Task: estimate the r2SCAN result for an O atom (bonded to 3 Ga; 2.46 Å from the defect) at an O vacancy holding two H (charge 0; as two H on metals; the missing O was bonded to 3 Ga; nearest metals Ga at 2.0 Å, Ga at 2.1 Å, Ga at 2.5 Å, Ga at 3.4 Å and In at 3.5 Å) in amorphous indium-gallium oxide (1:5 In:Ga) (remark: not checked against measurements; a learned potential made the glass; with the core hole its sign may differ).
Answer: initial-state contribution to the O 1s binding energy shift from the average over O atoms in the defect-free film -0.22 eV and initial-state contribution to the O 1s binding energy shift, referenced to the same atom with no defect present -0.10 eV

Task: estimate the r2SCAN molecular dynamics result for a recoiling B atom in BN (F-43m) (bonded to 4 N, 184-atom cell at 0 K, kicked along [0.34 0.92 -1], 49° from pointing at a bonded neighbour, on a line that passes 0.6 Å from the B atom 2.5 Å ahead, one trajectory after a recoil of 74 eV).
Answer: PE at 2.17 fs, referenced to the perfect lattice 6.65 eV, PE at 3.13 fs, referenced to the perfect lattice 10.50 eV, PE at 4.45 fs, referenced to the perfect lattice 17.32 eV, PE at 6.97 fs, referenced to the perfect lattice 25.45 eV, PE at 10 fs, referenced to the perfect lattice 27.84 eV and PE at 15.13 fs, referenced to the perfect lattice 43.29 eV

Q: What does r2SCAN on HSE06 geometries give for Sc on Hf's site next to a vacancy of O in monoclinic HfO2 (P21/c) (charge +2, spin 1/2, on the O site with 3 Hf at a mean 2.08 Å, about C1 symmetry, nucleus: O with 1 Sc at 2.17 Å and 2 Hf at 2.19 to 2.31 Å, with the most spin) (remark: in a test radical the isotropic part was over 25% off the all-electron value)?
A: The isotropic ¹⁷O hyperfine constant A_iso is -81.3 MHz and the ¹⁷O anisotropic hfi parameter (A∥ − a)/2 is -102 MHz.

Task: estimate the r2SCAN result for Mo-site V in amorphous MoN (mean value over the sites sampled) (remark: a learned potential made the glass).
Answer: QTAIM charge of V 1.50 e, volume assigned to vanadium by Bader partitioning of the charge density 8.7 Å³, μ(V) 0.2 Bohr magnetons and nearest-neighbour distance from V 1.93 angstrom

Q: What does r2SCAN+rVV10 give for the reaction Mg* + 2 HCl(g) + CH3CN(g) → Mg vacancy holding 2 H + MgCl2(CH3CN)(g) at a top Mg atom (originally bonded to 5 O) on bare MgO(100) (1.41 nm² cell) (remark: not checked against measurements)?
A: The overall energy of reaction per atom etched is -0.08 eV.

Task: estimate the harmonic transition-state theory on optB88-vdW//rev-vdW-DF2 result for the surface reaction HCHO_ads → HCO_ads + H_ads on single-crystal Ir(100) (remark: the same calculation in rev-vdW-DF2 missed its lab check on barriers).
Answer: base-10 logarithm of the forward reaction rate constant in s⁻¹ at 200 °C 13.0, base-10 logarithm of the forward reaction rate constant in s⁻¹ at 300 °C 13.1, base-10 logarithm of the forward reaction rate constant in s⁻¹ at 400 °C 13.1, log₁₀(k_−1/s⁻¹), reverse step, per site with θ = 1 for each reacting adsorbate, T = 300 °C 6.0 and log10 of the reactive sticking coefficient at 300 °C 0.0

Task: estimate the ωB97M-V//ωB97X-D3(BJ) result for the Zn(C2H5)2···O pre-reaction complex for gas-phase abstraction leading to Zn(C2H4)(C2H5) + OH (S = 1) (remark: not checked against measurements).
Answer: H − H(separated reactants) at 298 K -116.4 kJ/mol

Task: estimate the rev-vdW-DF2 result for the surface reaction SiF2(CH3)2_ads → SiF(CH3)2_ads + F_ads on single-crystal Pt(111) (remark: this method missed its lab check).
Answer: activation barrier relative to the adsorbed reactant 1.23 eV and transition-state level on the energy profile, with the gas-phase reactant as zero 0.83 eV

Q: What does PBEsol give for Sn-substituted Pca2₁ HfO2, 6.25% of cation sites (coherent with the (001) plane of the polar phase at 0% biaxial strain, in its own most stable orientation, one SQS supercell (Hf30Sn2O64)) (remark: not checked against measurements)?
A: The energy relative to the polar o-phase (Pca2_1) film is 0.0 meV per formula unit.

Task: estimate the r2SCAN result for an O atom (bonded to 4 Zn at 1.94 to 2.06 Å) in amorphous gallium-zinc oxide (1:5 Ga:Zn) (undefected host, quenched structure no. 6) (remark: such values missed their lab check; a learned potential made the glass).
Answer: ¹⁷O C_Q 2.53 MHz and quadrupolar asymmetry parameter η_Q 0.76

Task: estimate the transition-state theory on r2SCAN+rVV10 result for the reaction O-H* + O-SiH2I* → (O)2SiH2* + HI (later ligand exchange; following O-H* + SiH2I2 → O-SiH2I* + HI; the grafted Si is bonded to one O of the surface) on amorphous InGaZnO4 with an areal OH density of 6.9 groups/nm² (A = 1.16 nm² per surface cell) (remark: this method missed its lab check on barriers; one patch of a glass that a learned potential made; the forward barrier counts from a state in which a bond has already changed; the saddle may be that of another motion).
Answer: decadic logarithm of the kinetic constant in 1/s for an intermediate crossing the barrier at 100 °C 6.0, decadic logarithm of the kinetic constant in 1/s for an intermediate crossing the barrier at 200 °C 7.5, decadic logarithm of the kinetic constant in 1/s for an intermediate crossing the barrier at 300 °C 8.5 and decadic logarithm of the kinetic constant in 1/s for an intermediate crossing the barrier at 400 °C 9.2

Q: What does HSE06-D3(BJ)//r2SCAN+rVV10 give for the reaction HfBr3* + F* + SiBr4(g) → HfBr4* + SiFBr3(g) at the added Hf atom (originally bonded to 6 F) on HfF4(100) with one added HfF4 unit (1.52 nm² cell) (remark: not checked against measurements; a state may be metastable)?
A: The energy change on ligand uptake is -0.09 eV.

Task: estimate the r2SCAN result for a Ga atom (bonded to 4 O at 1.82 to 1.92 Å) (the highest in coupling of 3 such) in amorphous gallium-zinc oxide (5:1 Ga:Zn) (undefected host, quenched structure no. 6) (remark: such values missed their lab check; a learned potential made the glass).
Answer: ⁷¹Ga NMR quadrupolar coupling parameter C_Q 14.8 MHz and quadrupolar asymmetry parameter η_Q 0.31

Q: What does rev-vdW-DF2 give for the reaction Co(Me-amd)2(g) + 21/10 (CH3)3CNH2(g) → Co(s) + 21/10 CH3C(CH2)NH2(g) + 14/5 CHCNH2(g) + 3/5 N2(g) + 9/2 CH4(g) (Me-amd: N,N'-dimethylacetamidinate) (remark: this method missed its lab check, putting depositions too far uphill)?
A: The electronic contribution to the reaction energy is 5.99 eV, the free energy change of the reaction at 200 °C, 1 bar of each gas is 0.27 eV, the free energy change of the reaction at 300 °C, 1 bar of each gas is -0.79 eV and the free energy change of the reaction at 400 °C, 1 bar of each gas is -1.85 eV.

Q: What does PBEsol give for the band of the C-C stretch of CH3 bonded to C (mixed with the rock of CH3 bonded to C; bend of CH bonded to two C and Ru; the lower in wavenumber of 2 such; one mode per cell) at the reacting site after the step Si-H* + Ru(EtCp)(dmpd) → Si-Ru(EtCp)* + Hdmpd (dmpd = 2,4-dimethylpentadienyl) on Si(100)-(2×1), with one H on each dimer atom (1.2 nm² cell) (remark: the product may have lower forms)?
A: The harmonic frequency is 962 1/cm.

Q: What does r2SCAN on HSE06 geometries give for a Zn–vacancy defect pair (Zn_Sn–V_O) in rutile SnO2 (P42/mnm, no. 136) (charge +1, spin 1/2, about Cs symmetry, nucleus: Sn with 6 O at 2.06 to 2.08 Å, 4.82 Å from the atom with the most spin, mean of 2 alike)?
A: The N↑ − N↓ in the atom's Voronoi cell is 0.000 electrons.

Q: What does BEEF-vdW on rev-vdW-DF2 geometries give for an ordered monolayer of the alkyne C8H6 (R-C≡CH → RCC* + ½ H2, R = phenyl) on uncoated NiAl(110) substrate (grafting density 4.33 molecules/nm², 2 per simulation cell) (remark: this kind of calculation missed its lab check; such changes were mostly too negative)?
A: The work function change upon coating is -1.52 eV.

Q: What does HSE06 (relaxed in HSE06) give for fluorine substituting for oxygen in amorphous indium gallium oxide with In:Ga = 1:2 (E_F at CBM, vs. ½F2 and ½O2, original O-site coordination: 1 Ga (1.83 Å) + 2 In (2.06, 2.15 Å)) (remark: a learned potential made the glass; not checked against measurements; one site in one model; it settled at another place or with other bonds; includes a lasting rearrangement of the glass)?
A: The energy of formation for charge state +1 is -0.43 eV.

Q: What does r2SCAN give for O at a vacancy of Pt near Pt on Al's site in Pt2Al3 (P-3m1) (replacing one 2d Al atom)?
A: The displacement of the O atom from the nearest ideal Pt lattice site is 1.49 angstrom.

Q: What does r2SCAN on HSE06 geometries give for a C–Cu defect pair (C_O–Cu_i) in sapphire (Al2O3) (charge 0, spin 1/2, about C1 symmetry, nucleus: O with 4 Al at 1.92 to 2.07 Å and 1 Cu at 2.05 Å, 2.05 Å from the atom with the most spin)?
A: The C_Q(¹⁷O) is 1.73 MHz and the N↑ − N↓ in the atom's Voronoi cell is 0.044 electrons.

Q: What does r2SCAN+rVV10 give for Br-covered GaAs(110) at a coverage of 5.9 Br atoms/nm², starting from the clean surface (surface area of 1.35 nm² per cell) (remark: a rebuilt layer, which a real surface needn't reach; from a provisional projection)?
A: The ⟨ICOHP⟩ of intact Ga–As back bonds before modification (lifted surface Ga bearing 2 added Br) is -5.55 eV and the mean ICOHP per surviving Ga–As back bond on the modified surface (lifted surface Ga bonded to 2 of the added Br atoms) is -4.69 eV.

Task: estimate the r2SCAN result for an O atom (bonded to 2 Ga and 2 Zn; to 2 Ga and 1 Zn without the defect; 2.53 Å from the defect) at an O vacancy (charge 0; the missing O was bonded to 2 Ga and 1 Zn; nearest metals Ga at 1.2 Å, Ga at 1.6 Å, Zn at 2.1 Å, Zn at 2.8 Å and Ga at 3.2 Å) in amorphous gallium-zinc oxide (1:1 Ga:Zn) (remark: not checked against measurements; a learned potential made the glass; with the core hole its sign may differ).
Answer: initial-state contribution to the O 1s binding energy shift from the average over O atoms in the defect-free film 0.32 eV and initial-state contribution to the O 1s binding energy shift, referenced to the same atom with no defect present 0.09 eV

Q: What does B2GP-PLYP-D3(BJ)//ωB97X-D3(BJ) give for the gas-phase ion-pair formation e⁻ + Se(NH2)(OtBu) → Se(OtBu)⁺ + NH2⁻ + e⁻ (remark: not checked against measurements)?
A: The 0 K thermochemical threshold energy is 9.95 eV.

Task: estimate the r2SCAN result for Sn on the Ni site at the coincidence interface between NiAl(110) and O-terminated α-quartz SiO2(0001) (solute substitution for Ni at a distance of 1.3 Å from the interface plane, one solute per 1.74 nm², 15:8 surface-cell coincidence, 30° rotation, strain on SiO2 2.9% and 0.8%) (remark: not checked against measurements; an idealized interface, with no sites tried inside the SiO2; the partner has distorted).
Answer: E_seg vs. substitutional solute in bulk NiAl (E_seg < 0: segregation favored) -3.64 eV